Simulation summary

formula  case  method  remark  surface diffuseness 1 − p (0 = fully specular)  (ρ_film − ρ_0)·t/2 for a thick film with two identical surfaces [μΩ cm nm]  σ_diff per defect [Å²]  added resistivity × thickness versus the clean surface, scaled to one defect per nm² [μΩ cm nm]
fcc Al(111) with a single O adatom per supercell  surface area per cell: 111 Å²  r²SCAN + Boltzmann transport  this method missed its lab check  0.629  5.96  16.9  1.60